Compound & Space group & Case & Functional & Remark & Result \\
\hline
trigonal AlAs₃GaIn & No. 156 & - & PET-OMat-S (machine-learned potential) & without LO-TO splitting & highest Γ-point phonon frequency 345 cm⁻¹ \\
Zn2SnGeO6 & R3 & - & PBE & - & calculated bandgap energy 1.35 eV \\
L12 Ir₃Ta & - & under biaxial strain of +2.25% in the (001) plane & PBEsol & - & average DOS within approximately ±0.2 eV of the Fermi level 0.393 states/eV per atom; average band velocity magnitude at E_F 5.867 10⁵ m/s; ΔE vs. the undeformed cell 26.22 meV/atom; mean in-plane normal stress in the tension-positive convention 12.50 GPa \\
rhombohedral BGaP₂ & No. 160 & - & LDA & - & compression modulus 116 GPa \\
trigonal Ge₆Pb₂Si₃Sn & No. 157 & under biaxial strain of -1.6% in the (0001) plane & PBEsol & - & lowest zone-center optical phonon frequency (negative if imaginary) 35.64 cm⁻¹ \\
NiAs-type AlP & P63/mmc & +1% biaxial strain in the (0001) plane, other dimensions held & GFN1-xTB (tight binding) & - & lowest zone-center optical phonon frequency (negative if imaginary) 132.8 cm⁻¹ \\
trigonal AlAsGaSb & No. 156 & under biaxial strain of -1.5% in the (0001) plane & PBE+D3 & - & lowest zone-center optical phonon frequency (negative if imaginary) 45.89 cm⁻¹ \\
rhombohedral CdGeMgO₆W & No. 146 & - & mBJ & - & m_e* 1.88 mₑ \\